Within GGA-PBEsol, Hf2TiO5 in Cmc21 (at 4 GPa) (remark: doubtful: it relaxed to a cell whose proportions differ from the given one's by over 8%) is found to have a density of states within about 0.4 eV of the Fermi energy of 0.399 states/eV per atom, a degree of spin polarisation around EF of 11.43 % and a highest spin moment of any atom of 0.383 μB. Within DFT-LDA, triclinic C₁₈H₂₄N₂O₄ in No. 2 is found to have a harmonic average of the effective mass of holes over crystal directions of 1.534 mₑ. Within HSE06 hybrid DFT, AgBaCoH6 in F-43m is found to have a heat of formation of -0.2 eV atom⁻¹. Within N12, rhombohedral PbCd₃S₃Se in No. 160 (pressure: 6 GPa) is found to have a mean atomic volume of 25 Å³ per atom. trigonal CsSnBiBr₆ in No. 149 was studied in TM, where its heat of formation equals -1.2 eV atom⁻¹. 1T-zirconium ditelluride was studied in rev-vdW-DF2, where its density of states within about 0.2 eV of the Fermi energy equals 0.336 states/eV per atom, its mean carrier speed at the Fermi energy equals 4.822 10⁵ m/s, its GH equals 22.25 GPa, its E_VRH equals 53.48 GPa, its C11 equals 72.44 GPa and its C12 equals 14.50 GPa. Within optB88-vdW, rhombohedral NiCr₂TiO₆ in No. 146 is found to have a highest spin moment of any atom of 2.733 μB. monoclinic Sr₂Ti₃O₈ in No. 12 was studied in r2SCAN meta-GGA, where its heat of formation equals -3.4 eV atom⁻¹.